{"compound": "tetragonal ordered Ga0.5Al0.5Sb", "space_group": "P-4m2, #115", "system": "F_i, atomically ordered alloy", "method": "DD-RSH-CAM", "remark": "a charge may not be stable; a lower state may be missing; a further charge may be stable; this method missed its lab check", "upper limit of the stable charge-state range [e]": 1, "q_min (lowest stable charge state) [e]": -1}
{"compound": "GeAsSe", "space_group": "Pnna", "system": "interstitial Au", "method": "HSE06", "remark": "a lower state may be missing; a further charge may be stable; this method missed its lab check", "upper limit of the stable charge-state range [e]": 1}
{"compound": "monoclinic As2Se3", "system": "Rh_As, 4e Wyckoff site, 3 Se neighbours, mean distance 2.42 Å", "method": "DD-RSH-CAM", "remark": "a charge may not be stable; a further charge may be stable", "upper limit of the stable charge-state range [e]": 2, "q_min (lowest stable charge state) [e]": -4}
{"compound": "cubic ordered AlSb0.125As0.875", "space_group": "F-43m, #216", "system": "Na_Al, ordered alloy, 16e Wyckoff site, 4-fold As coordination, average bond length 2.48 Å", "method": "HSE06", "remark": "a further charge may be stable", "upper limit of the stable charge-state range [e]": 0.00, "q_min (lowest stable charge state) [e]": -2}